Computed values

1. Mo2WV2 in #166: PET-OMat-S (machine-learned potential) formation energy -0.11 eV/atom